formula  space group  system  method  remark  result
gas-phase dissociation Co(CO)2(NO)(NMe3) → Co(CO)2(NO) + NMe3  -  -  r2SCAN-D4//ωB97X-D3(BJ)  not checked against measurements  dissociation energy at 0 K 1.29 eV
adlayer of N(CH<sub>3</sub>)<sub>2</sub> on Al/Cu-terminated η2-CuAl(001) (axes b < c < a)  -  1.23 nm² surface supercell  rev-vdW-DF2  the surface itself rearranges  work function at a coverage of 4.9 per nm² 3.61 eV; q<sub>Bader</sub> per adsorbate (average, 4.9 nm⁻²) -0.77 e
aqueous GeH<sub>2</sub>(SiH<sub>3</sub>)-SiH<sub>3</sub> + OH⁻ reaction (Ge–Si cleavage, SiGe cluster model)  -  4 more waters included explicitly, 1 mol dm⁻³ etchant, proceeds directly with no adduct  LC-ωPBE-D3(BJ)/SMD//B3LYP-D4  this method missed its lab check  complexation free energy at 25 °C (reactant complex minus separated reactants) 30.1 kJ mol⁻¹; relative free energy of the post-cleavage intermediate carrying a new group on its center (25 °C, sum of isolated reactants set to zero) 120.2 kJ mol⁻¹; relative free energy of the second transition structure (H transfer) at 25 °C, with the sum of the isolated reactants set to zero 129.9 kJ mol⁻¹; free energy of the product complex with respect to the isolated reactants at 25 °C 30.0 kJ mol⁻¹
aluminium arsenide  -  Be-O pair (Be<sub>Al</sub>–O<sub>As</sub>), most stable configuration of each charge state  HSE06  not checked against measurements  change in defect formation energy at -1.5% volumetric strain under hydrostatic deformation, charge state 0 -218 meV; change in defect formation energy at +1.5% volumetric strain under hydrostatic deformation, charge state 0 206 meV; ΔE<sub>f</sub> at -2% biaxial strain in the (001) plane, lowest-energy defect orientation, q = 0 -324 meV; ΔE<sub>f</sub> at +2% biaxial strain in the (001) plane, lowest-energy defect orientation, q = 0 273 meV; strain-induced shift in formation energy for the lowest-energy defect orientation, uniaxial stress along [110], -1% strain, q = 0 -124 meV; strain-induced shift in formation energy for the lowest-energy defect orientation, uniaxial stress along [110], +1% strain, q = 0 19 meV
B on Si's site with added H near the interface of nitrided SiO2 on the polar faces of 4H-SiC  -  3.7 Å into the 4H-SiC from interface 1, the Si face, (0001), of 4H-SiC against nitrided SiO2  HISS  one site in one model; one charge is only metastable; the same calculation in HSE06 missed its lab check  E<sub>t</sub> − E<sub>v</sub> (0/-1), 4H-SiC 4.08 eV
cyclo-CH(O)CHCHCH<sub>2</sub>CHCH_ads at the Rh(100) surface  -  -  optB88-vdW//rev-vdW-DF2  the same calculation in rev-vdW-DF2 missed its lab check  formation energy w.r.t. H<sub>2</sub>O(g) + CH<sub>4</sub>(g) + H<sub>2</sub>(g) 4.74 eV
baddeleyite (zirconium(IV) oxide)  -  Al-Cl pair (Al<sub>Zr</sub>–Cl<sub>O</sub>), charge -1, spin 1/2, on the O site with 3 Zr at a mean 2.09 Å, about C1 symmetry, nucleus: Zr with 7 O at 2.05 to 2.30 Å, 3.29 Å from the atom with the most spin  PBEsol on HSE06 geometries  not checked against measurements  e²qQ/h (⁹¹Zr) -21.0 MHz
β-Si3N4(0001) with 6.0 NH2 and 6.0 NH per nm²  -  band of the antisymmetric N-H stretch of weakly hydrogen-bonded NH2 bonded to Si (3 modes per cell) at the reacting site before the step N-H* + Si(nPr)(OMe)3 → N-Si(nPr)(OMe)2* + MeOH, 1.5 nm² cell  r2SCAN+rVV10  -  average length of the bonds undergoing the stretching vibration 1.011 angstrom; longitudinal Cartesian force constant between the bonded atoms 41.8 eV/Å²; HB length (H...N) 2.24 angstrom
Ge•(Si₂Ge) dangling bond near the relaxed Si<sub>0.75</sub>Ge<sub>0.25</sub>(001)/SiO<sub>2</sub> boundary  -  1.4 Å into the Si0.75Ge0.25 from interface 1, total charge +1, reaction: Ge-H + H in a bond of the channel → bare Ge + H2  HSE06  one path at one site in one model; this method missed its lab check  activated-complex energy relative to an isolated uncharged dangling bond, H<sub>2</sub> in vacuum and a hole at the Si<sub>0.75</sub>Ge<sub>0.25</sub> valence-band top 0.88 eV; FS energy vs. bare neutral DB, H<sub>2</sub>(g) and a hole at the Si<sub>0.75</sub>Ge<sub>0.25</sub> VB edge 0.07 eV
OH-terminated Si(111) (one OH per surface Si atom)  -  Br atom (no bond to the surface; accepting 3 H bonds from O) of reacted HBr (split into Br (with no bond to the surface) and H (on O)), adsorbate coverage of 0.87 per nm²  r2SCAN ΔSCF on r2SCAN+rVV10 geometries  not checked against measurements; an idealized termination; other products may be lower  Br 3d5/2 binding energy minus that of Br bonded to H in gaseous HBr -4.47 eV; initial-state term of ΔE<sub>B</sub>(Br 3d5/2) relative to Br attached to H in HBr gas -2.07 eV; final-state effect on the Br 3d5/2 core-electron binding energy shift from Br bonded to H in gaseous HBr -2.40 eV
reaction Ni(Me-amd)2* → Ni(CH3NC(CH3)NCH2)(Me-amd)* + H* on Ni/Si-terminated NiSi(111) precovered with 3.9 I per nm²  -  1.54 nm² cell, Me-amd: N,N'-dimethylacetamidinate  RPBE//rev-vdW-DF2  the barrier may be far too high, as the path may not begin at the reactant's lowest pose; the layer rearranges into a higher form than its reference, and a lower one may exist  transition-state energy relative to the gas-phase reactant 1.07 eV; transition-state energy relative to that on the clean surface, both referenced to the gas phase 2.02 eV
amorphous In-Zn oxide (In:Zn = 2:1)  -  O atom (bonded to 4 In; 3.55 Å from the defect) at an O vacancy holding two H (charge 0; as two H on metals; the missing O was bonded to 2 In and 2 Zn; nearest metals Zn at 2.1 Å, In at 2.3 Å, In at 2.5 Å, In at 3.0 Å and Zn at 3.3 Å)  r2SCAN  not checked against measurements; a learned potential made the glass; includes a lasting rearrangement of the glass; with the core hole its sign may differ  O 1s binding energy shift in the initial-state approximation, relative to the O mean in the pristine film -0.48 eV; initial-state O 1s core-level shift (CLS) from the same atom's binding energy in the pristine structure -0.25 eV
ClF3 adsorbed on fluorinated bixbyite Y2O3(111), with 3.1 bridging F per nm²  -  coverage 0.52 per nm², intact  r2SCAN+rVV10  at best metastable, as a reacted form is lower in r2SCAN+rVV10  adsorbate charge state from Bader charge analysis (net charge, electron gain negative) -0.57 e; vacuum energy level shift on adsorption 0.70 eV
sinoite (disilicon dinitride oxide)  -  Mn-on-Si substitution, charge -2, spin 5/2, about C1 symmetry, nucleus: Mn with 1 O at 1.92 Å and 3 N at 1.99 to 2.02 Å, part of the defect and with the most spin  PBEsol on HSE06 geometries  not checked against measurements  ⁵⁵Mn NQCC (eQV_zz/h) -29.1 MHz
hydroxylated monoclinic HfO<sub>2</sub>(-111) slab carrying 2.3 bridging and 2.3 terminal OH groups per square nanometer  -  band of the symmetric In-C stretch of CH3 bonded to In (one mode per cell) at the reacting site after the step O-H* + InMe3 → O-InMe2* + CH4, 1.3 nm² supercell  rev-vdW-DF2  such values missed their lab check in r2SCAN+rVV10; the product may have lower forms  wave number (harmonic) 453 cm⁻¹
wurtzite GaN  P63mc  Fe on Ga's site next to In on Ga's site, net spin 4 μB at charge +1 and 5 μB at charge 0  DD-r2SCAN  from an extrapolated curve; such barriers missed their lab check, and real ones can be far lower  classical barrier for hole capture at charge state 0 (configuration-coordinate diagram) 0.01 eV; Marcus hole-capture barrier, q = 0 0.02 eV